Calculated properties

r2SCAN with spin–orbit coupling predicts that K3ZnCl5 [I4/mcm] has a r²SCAN energy gap with spin-orbit interaction of 4.96 eV.
r2SCAN predicts that ScPt2In2 [Pmmn] has an unscreened intraband plasma energy of 4.95 eV, a lowest principal unscreened plasma frequency of 3.34 eV, an energy of the lowest plasmon mode of 12.42 eV, a Q_LSP (−ε′/ε″) at 633 nm of 0.04, a solar absorptivity of the opaque material of 39 % and a daylight transmittance of a 10 nm film of 27 %.